[TiF5(H2O)]²⁻ in aqueous solution, geometry: octahedral, multiplicity: 2 by ωB97M-V/SMD//B3LYP-D4 with no outer waters => lowest Ti–F bond order (Wiberg) 0.42, Ti–F Wiberg bond index (highest value) 0.55, Wiberg bond index between titanium and the aqua ligand 0.22